Calculated properties

tetragonal AgCuHgSiS4 (I-4, no. 82) by r²SCAN+rVV10 → shear modulus of elasticity 21 GPa, elastic modulus 58 GPa
Pb4Se3S (P4/mmm) by r²SCAN+rVV10 → shear modulus of elasticity 31 GPa, elastic modulus 78 GPa
orthorhombic La11Ni4Zn9 (Cmmm, no. 65) by r²SCAN+rVV10 → shear modulus of elasticity 23 GPa, elastic modulus 60 GPa
RbSn3As3 (Pnma) by r²SCAN+rVV10 → shear modulus of elasticity 17 GPa, elastic modulus 42 GPa
CdGaSbTe (R3m) by r²SCAN+rVV10 → shear modulus of elasticity 23 GPa, elastic modulus 58 GPa
monoclinic NaSrHfTaO6 (Pc, no. 7) by r²SCAN → shear modulus of elasticity 94 GPa, elastic modulus 233 GPa
orthorhombic barium hydroxide iodide (Pnma, no. 62) by r²SCAN → shear modulus of elasticity 11 GPa, elastic modulus 27 GPa
cubic Y4Bi3 (I-43d, no. 220) by r²SCAN+rVV10 → shear modulus of elasticity 31 GPa, elastic modulus 80 GPa
monoclinic strontium orthogermanate (P21/c, no. 14) by r²SCAN → shear modulus of elasticity 43 GPa, elastic modulus 111 GPa
monoclinic CaPb2UO6 (P21/c, no. 14) by r²SCAN → shear modulus of elasticity 36 GPa, elastic modulus 88 GPa
hexagonal LaPt2B (P6222, no. 180) by r²SCAN → shear modulus of elasticity 35 GPa, elastic modulus 98 GPa
tetragonal ZnIn2SnSb4 (I-42m, no. 121) by r²SCAN → shear modulus of elasticity 24 GPa, elastic modulus 62 GPa
double perovskite Ba2InSbO6 by r²SCAN → shear modulus of elasticity 90 GPa, elastic modulus 225 GPa
triclinic Na4Mn3Sb2O10 (P-1, no. 2) by r²SCAN+U → shear modulus of elasticity 55 GPa, elastic modulus 140 GPa
monoclinic La2NiZn (P21/m, no. 11) by r²SCAN → shear modulus of elasticity 11 GPa, elastic modulus 29 GPa
triclinic NiAsO3 (P-1, no. 2) by r²SCAN+U → shear modulus of elasticity 53 GPa, elastic modulus 135 GPa